DFT results

dissociative electron capture by gaseous RuO(OH)₂ to form the RuO(OH)⁻ anion and neutral OH by B2GP-PLYP-D3(BJ)//ωB97X-D3(BJ) (remark: not checked against measurements; a ground state's spin is unsure) → thermochemical threshold at 0 K 1.74 eV
m-ZrO₂(1̄11) hydroxylated with 4.5 bridging OH nm⁻², reaction O-H* + MoO2Cl2 → O-MoOCl2(OH)*, 1.33 nm² of surface per supercell by ωB97M-V//r2SCAN+rVV10 (remark: r2SCAN+rVV10 missed its lab check on barriers; includes a rearrangement of the surface) → reaction barrier from the adsorbed state 1.46 eV
PH₂_ad → PH_ad + H_ad on δ-Ni₂Si (100) (Ni-terminated, axes b < a < c) by rev-vdW-DF2 → breaking P-H bond distance at the TS 2.17 Å, abs(ν_imag) at the TS, rigid slab 264 cm^-1, net adsorbate charge at the transition state from Bader analysis -0.17 e, zero-point energy correction to the forward activation energy -0.09 eV
organosilicate glass (SiCOH) with one methyl group to three Si (modelled as Si30C10O55H30), one NO molecule, at one cell's bottleneck, centred 1.66 Å from the nearest atom of the undisturbed glass, closest contact N to H 2.18 Å, at the transition state by r2SCAN+rVV10 (remark: the glass is a bond-switching model; the search can miss sites where the gas takes an electron or reacts; the barrier is only a lower bound for its path; the top is approximate, as no saddle converged) → QTAIM charge of the molecule -0.03 e, integrated spin density on the molecule divided by the free-molecule value 0.97, separation of the bonded atoms in the molecule 1.166 Å, greatest distance moved by any atom of the glass 1.60 Å, ΔE_strain of the amorphous host 0.32 eV
bare Ru(0001), reaction Ru(EtCp)2 → C14H17Ru* + H* (by C-H scission; Ru(EtCp)2 = bis(ethylcyclopentadienyl)ruthenium) at a full inhibitor layer of butanal (bound by butanal → C4H7O* + ½ H2; 3.8 per nm²), less one molecule per cell,, 1.57 nm² cell by r2SCAN+rVV10 (remark: the inhibitors move aside, over an unknown barrier) → length of the reacting C–H bond in the transition-state structure 1.58 Å, length of the reacting H–Ru bond in the transition-state structure 1.64 Å, length of the reacting C–Ru bond in the transition-state structure 2.57 Å
rupture of the silicon–oxygen bond of the low-k organosilicate model compound Si(CH₃)₃-OSiH₃ by the H₂PO₄⁻ anion in an aqueous medium, with 3 extra water molecules treated explicitly, 1 mol L⁻¹ etchant, direct pathway involving no adduct by ωB97M-V/SMD//B3LYP-D4 (remark: this method missed its lab check) → electronic energy of the entrance-channel complex relative to the separated-reactant asymptote -32.5 kJ/mol, electronic energy of the transition state relative to the separated reactants (Si-O forms and Si-O breaks) 54.5 kJ/mol, electronic energy of the product complex relative to the isolated reactants -40.7 kJ/mol
reaction 31 NiCp(NO)(g) + 6 Si2Cl6(g) + 67/2 H2(g) → Ni31Si12(s) + 31 CpH(g) + 31 NO(g) + 36 HCl(g) by r2SCAN+rVV10//rev-vdW-DF2 (remark: this method missed its lab check, putting depositions too far uphill) → reaction energy (electronic) 32.81 eV, ΔrG at 200 °C, pi = 1 bar for every gas 9.97 eV, ΔrG at 300 °C, pi = 1 bar for every gas 5.14 eV, ΔrG at 400 °C, pi = 1 bar for every gas 0.44 eV
InGaZnO₄ (amorphous, quench rate = 3 K/ps), Zn atom (bonded to 4 O at 1.97 to 1.99 Å), defect-free, melt-quenched sample 1 by r2SCAN with semicore states (remark: such values missed their lab check; a learned potential made the glass) → ⁶⁷Zn quadrupolar coupling constant C_Q -17.8 MHz
amorphous SiO₂ surface with an OH density of 4.1 nm⁻², MoO2Cl2 adsorbed on a full inhibitor layer of (3-aminopropyl)triethoxysilane (bound by APTES + H* → SiC7H18NO2* + C2H6O; 1.4 per nm²), surface cell area 1.45 nm², p = 10 Pa by transition-state theory on HSE06-D3(BJ)//r2SCAN+rVV10 (remark: not checked against measurements; one patch of a glass that a learned potential made; the slab has a lower form; with estimated vibrations) → log10 of the equilibrium fractional coverage by the intact molecule at 400 °C, ignoring reactions -6.7
surface decomposition of AlHBr₂* to AlHBr* + Br* on the Al termination of Al₃Ta(110) by r2SCAN+rVV10//rev-vdW-DF2 (remark: the same calculation in rev-vdW-DF2 missed its lab check) → Ea from the adsorbed reactant 0.74 eV, apparent activation energy relative to the gas-phase reactant -1.81 eV
amorphous In-Ga-Zn oxide (In:Ga:Zn = 1:4:1), In atom (neighbours O at 2.11, 2.11, 2.17, 2.19, 2.26 and 2.57 Å; nearest metal Ga at 3.29 Å; 5.13 Å from the defect) at an O vacancy (charge +1; the missing O was bonded to 1 Ga and 2 Zn; nearest metals Ga at 1.8 Å, Zn at 2.0 Å, Zn at 2.3 Å, Ga at 3.2 Å and Ga at 3.5 Å) by HSE06 on r2SCAN geometries (remark: not checked against measurements; a learned potential made the glass; this method's Ga and In couplings were 30 to 70% too small in two measured radicals; the isotropic part lacks core polarization; this form is never the stable one in HSE06) → ¹¹⁵In Fermi contact hyperfine coupling 86.0 MHz, principal value of A(¹¹⁵In) with the smallest magnitude 83.0 MHz, principal hyperfine parameter Aii of ¹¹⁵In (second largest in magnitude) 84.0 MHz, largest-magnitude principal value of the ¹¹⁵In hyperfine tensor 91.0 MHz
+2 charged peroxide defect (self-trapped holes) in amorphous indium gallium zinc oxide (In:Ga:Zn = 3:1:2) by HSE06 (relaxed in HSE06) (remark: a learned potential made the glass; not checked against measurements, and a related check on crystals missed) → standard deviation over sites at the top of the valence band of the effective correlation energy U 0.41 eV
an isolated pair of neutral Zn and Pb atoms, lowest electronic state found, classical scattering by the repulsive part of the potential, Pb striking Zn at rest, by laboratory energy by scalar-relativistic r2SCAN (remark: not checked against measurements) → nuclear stopping cross section per target atom at a projectile energy of 417 eV 731 eV Å², nuclear stopping cross section per target atom at a projectile energy of 1251 eV 1430 eV Å², nuclear stopping cross section per target atom at a projectile energy of 4169 eV 2670 eV Å², nuclear stopping cross section per target atom at a projectile energy of 12507 eV 4440 eV Å²
(0001) surface of wurtzite CoO bearing 5.7 bridging OH groups per square nanometre, representing cobalt native oxide, reaction O-H* + HfCl4 → O-HfCl3* + HCl at a full inhibitor layer of aniline (bound by aniline + OH* → C6H6N* + H2O; 3.6 per nm²), less one molecule per cell,, 1.40 nm² of surface per supercell by HSE06-D3(BJ)//r2SCAN+rVV10 (remark: not checked against measurements) → ΔEr for non-interacting reactants going to non-interacting products -1.79 eV
surface reaction WO₂I₂_ads → WO₂I_ads + I_ads on single-crystal W(110) by r2SCAN+rVV10//rev-vdW-DF2 (remark: this method puts whole depositions too far uphill) → reaction energy with each species adsorbed separately -0.05 eV
1212-type TlSr₂CaCu₂O₇, r2SCAN-relaxed structure by HSE06 + Boltzmann transport with a constant mean free path (remark: the same calculation in r2SCAN missed its lab check; a component's sign depends on the scattering that is assumed; so anisotropic that a polycrystal's value can lie far from the mean; numerically unsure, as it hardly conducts in one direction) → weak-field ordinary Hall coefficient at 295 K with the magnetic field along the a axis -25.2 ×10⁻¹⁰ m³/C, low-field ordinary Hall coefficient RH at 295 K for B ∥ c -0.498 ×10⁻¹⁰ m³/C, orientationally averaged weak-field ordinary Hall coefficient at 295 K -17.0 ×10⁻¹⁰ m³/C
surface reaction HCl_ad → Cl_ad + H_ad on Mo(110) in the presence of 8.0 preadsorbed N per nm², slab area 1.12 × 10⁻¹⁴ cm² per cell by optB88-vdW//rev-vdW-DF2 (remark: the same calculation in rev-vdW-DF2 missed its lab check on clean surfaces' barriers; any barrier to entering the layer is left out) → apparent activation energy relative to the gas-phase reactant 0.31 eV
β-Si₃N₄, pair made of germanium substituting for silicon and a nitrogen vacancy, charge -2, spin 1/2, on the N site with 3 Si at a mean 1.74 Å, about Cs symmetry, nucleus: Ge with 3 N at 2.01 to 2.15 Å and 2 Si at 2.43 Å, part of the defect and with the most spin by PBEsol on HSE06 geometries (remark: the isotropic part lacks core polarization) → isotropic ⁷³Ge hyperfine constant -502 MHz, anisotropic ⁷³Ge hyperfine coupling constant b (A∥ = a + 2b) -8.25 MHz
MnCl₂(101̄4) surface, reaction Mn(PMe3)2* + 2 Cl* → Mn vacancy + MnCl2(PMe3)2(g) at a top Mn atom (originally bonded to 5 Cl), periodic surface cell, 1.58 nm² in area by r2SCAN+rVV10 (remark: not checked against measurements; a state may be metastable) → etch product desorption energy 2.43 eV
bare (111) face of copper, reaction [I]* + HfCp(NMe2)3 → NMe2* + [I]Hf(C5H5)(NMe2)2 (HfCp(NMe2)3 = (cyclopentadienyl)tris(dimethylamido)hafnium) at a full inhibitor layer of iodoethane (bound by EtI → C2H5* + I*; 2.7 per nm²), 1.48 nm² of surface per supercell by optB88-vdW//r2SCAN+rVV10 (remark: not checked against measurements) → ΔEr for non-interacting reactants going to non-interacting products 0.96 eV
gas-phase reaction GaCl(NH2)2 → GaCl(NH2) + NH2 by CCSD(T)//PBE0-D3(BJ) (remark: not checked against measurements) → bond dissociation enthalpy, ΔH_298 374.5 kJ/mol
Si (Fd-3m) with B on 1.85% of the Si sites (9.2×10²⁰ cm⁻³), periodic array of neutral dopants, at the undoped r2SCAN lattice, no spin-orbit coupling by HSE06 on r2SCAN geometries (remark: this method missed its lab check) → hole effective mass from the plasma frequency 0.372 m_e, ωp (unscreened) 1.85 eV
an isolated pair of neutral He and Hg atoms, lowest electronic state found by scalar-relativistic r2SCAN → HOMO energy at 1.4 Å -5.08 eV, HOMO energy at 1.5 Å -5.40 eV, HOMO energy at 1.6 Å -5.68 eV, HOMO energy at 1.8 Å -6.13 eV, HOMO energy at 2 Å -6.43 eV, HOMO energy at 2.2 Å -6.64 eV
amorphous SiOCN network in which 11% of the atoms are hydrogen (simulation cell Si₄₀O₄₀N₁₈C₁₀H₁₄), reaction Si-C + H2O → Si-OH + H-C of one molecule with one Si-C bond, attack on Si bonded to 3 O and 1 C, cleaving one 1.98 Å bond to C that carries 2 H and 2 Si, at 101°, 102° and 140° to that bond, site chosen for low TS energy by r2SCAN+rVV10 (remark: barely checked against measurements; the glass is a bond-switching model; probably about 0.2 eV too low, to judge by coupled cluster on molecules) → saddle-point energy (isolated molecule + pristine glass taken as zero) 0.63 eV, barrier height from the molecule's lowest-energy configuration adjacent to the bond 0.53 eV